Calculated properties

In the lab, HfO2 (phase not stated) shows an electron affinity of 2.5 eV. Calculations on the (100) surface of HfO2 in P42/nmc (9.0 Å film) with PW91 yield an electron affinity of 1.76 eV.
With DFT (PBE), we obtain for a (001)-oriented slab of ZnWO4 (about 7 Å thick, with selenium in place of the outermost oxygen) an electron affinity of 4.40 eV.